Formula  Case  Functional  Remark  IR intensity per cell with the field normal to the surface [km/mol]
β-Si3N4(0001) with 6.0 NH2 and 6.0 NH per nm²  band of the antisymmetric C-H stretch of CH3 bonded to Si (4 modes per cell) at the reacting site after the step N-H* + SiMe3Cl → N-SiMe2Cl* + CH4, 1.5 nm² cell  PBEsol  not checked against measurements; the product may have lower forms  3.0
OH-terminated monoclinic HfO₂(001) (7.6 bridging OH nm⁻²)  band of the antisymmetric Si-C stretch of CH3 bonded to Si (mixed with the rock of CH3 bonded to Si; one mode per cell) at the reacting site after the step O-H* + SiMe3(NMe2) → O-SiMe3* + HNMe2, 1.1 nm² cell  r2SCAN+rVV10  not checked against measurements; the product may have lower forms  0.0